First-principles data

Q: What does binary-encounter-Bethe (BEB) theory on Hartree-Fock orbitals with an ωB97M-V threshold give for gaseous Fe(CO)2(NO) (name: dicarbonyl(nitrosyl)iron) (remark: not checked against measurements; its ionization threshold is unsure; Hartree-Fock's electronic state may differ from DFT's; spin-contaminated)?
A: The total electron impact ionisation cross-section at 50 eV is 8.70 Å², the total electron impact ionisation cross-section at 70 eV is 9.95 Å², the total electron impact ionisation cross-section at 100 eV is 10.4 Å², the total electron impact ionisation cross-section at 200 eV is 9.32 Å², the total electron impact ionisation cross-section at 500 eV is 6.08 Å² and the total electron impact ionisation cross-section at 1000 eV is 3.86 Å².

Task: estimate the r²SCAN+rVV10 result for a tetragonal PbTiO3(001) thin film (space group P4mm) with aluminum (001) top and bottom electrodes shorted together (17 cation planes thick, ending in PbO, fcc Al strained to fit the film, abrupt single-domain model) (remark: the same calculation in HSE06 missed its lab check; sensitive to the k-mesh; a band edge is near the Fermi level in r2SCAN+rVV10, so carriers may spill into the film).
Answer: electron barrier height for polarization directed away from the interface 0.53 eV, Φ_n (P pointing toward the interface) 0.14 eV, hole SBH at the interface on the tail side of the polarization vector 1.50 eV and p-type Schottky barrier with polarisation pointing towards the interface 1.90 eV

Q: What does r²SCAN ΔSCF on r²SCAN+rVV10 geometries give for a surface Ir atom (bonded to H and 9 Ir; level with the adsorbate-free surface's top heavy atom; one of 3 alike) beside the adsorbed product of the step SiHMe3 → SiMe3* + H* on clean Ir(111) surface (coverage 0.98 per nm²) (remark: its lab check passed, but had no case like this; the product may have lower forms)?
A: The BE(Ir 4f7/2) relative to the Fermi edge with single-line experimental calibration is 60.32 eV, the Ir 4f7/2 core-level shift with respect to the substrate line is -0.49 eV, the ΔBE_initial(Ir 4f7/2) vs. substrate peak is -0.49 eV and the final-state (screening) contribution to the Ir 4f7/2 binding energy shift from the substrate line is 0.00 eV.

Q: What does r²SCAN+rVV10 give for tetrakis(tert-butoxo)hafnium adsorbed on a full inhibitor layer of butanethiol (bound by BuSH → C4H9* + S* + ½ H2; 2.7 per nm²), less one molecule per cell, on bare W(110) (1.48 nm² cell)?
A: The minimum interatomic distance between H of the adsorbed molecule and W of the substrate surface is 3.05 Å, the height of the precursor Hf atom above the topmost heavy atom of the undisturbed layer is 1.7 Å and the net QTAIM (Bader) charge of the adsorbed species is -0.06 e.